DFT results

When the surface reaction SiH₄* → SiH₃* + H* over MnP-structured RhSi(011), Si-terminated, axes b < a < c, with a preadsorbed Cl density of 8.8 per nm² (cell cross-section 1.58 nm^2) is calculated with RPBE//rev-vdW-DF2 (remark: the saddle is mainly another motion than the bond's breaking; the reactant is unbound in this method, so this means little), the transition-state energy relative to the adsorbed reactant is 1.00 eV.
We ran DD-r²SCAN on Li on Ga's site next to Zn on Ga's site in beta-Ga2O3 in C2/m (in its lowest form at each charge) (remark: the supercell may bias an open shell's anisotropy; not checked against measurements) and found that its P_min (q = 0), lowest principal value of the elastic dipole tensor Pij (P > 0 for expansion) is -0.4 eV, its intermediate eigenvalue of the elastic dipole tensor in charge state 0 (positive for lattice expansion) is 6.7 eV and its largest principal value of the elastic dipole tensor in charge state 0 (positive for lattice expansion) is 17.8 eV.
We ran r2SCAN on Ca incorporated on the Y sublattice adjacent to Ca incorporated on the Y sublattice in cubic O₃Y₂ (most favourable atomic arrangement for each defect charge) (remark: the pair may not be bound; not checked against measurements) and found that its V_rel (q = -2, EF = VBM) is 6.6 Å³, its relaxation volume for q = -2, EF at the CBM is -2.1 Å³, its lowest (most negative or least positive) strain derivative of the formation energy among defect orientations, (001) biaxial tension, charge state -2, Fermi level at the valence band maximum is -64 meV/%, its upper bound over defect orientations of the formation energy change per unit tensile biaxial strain in the (001) plane, charge -2, Fermi level at VBM is -59 meV/%, its rate of change of the formation energy with uniaxial-stress tensile strain along [110], q = -2, Fermi energy at the valence band edge, lowest value over orientations is -30 meV/% and its strain coefficient of the formation energy (tension positive) for uniaxial loading along [110] with free lateral relaxation, most positive over orientations, charge -2, Fermi level at EV is -19 meV/%.
We ran PBEsol ΔSCF on r²SCAN geometries on La incorporated on the Hf sublattice adjacent to an O vacancy defect in HfO₄Zr in Pc (polar orthorhombic phase, Hf and Zr in alternate (001) planes, charge -3, on the O site with 2 Hf at 2.04 to 2.13 Å and 1 Zr at 2.17 Å, atom: O with 2 Zr at 2.09 to 2.24 Å, 1 Hf at 2.14 Å and 1 La at 2.52 Å, 2.5 Å from the defect) (remark: such values missed their lab check) and found that its O 1s BE shift referenced to the same crystallographic site in the pristine host is -0.76 eV and its ΔEB(O 1s) relative to the perfect-crystal O site average is -0.53 eV.